DFT results

InGaZnO4 in a low-density amorphous state at 4.75 g/cm³, O atom (bonded to 3 In at 2.04 to 2.13 Å), defect-free, melt-quenched sample 1 by HSE06 on r²SCAN geometries (remark: such values missed their lab check; a learned potential made the glass) => quadrupole coupling C_Q of ¹⁷O 5.87 MHz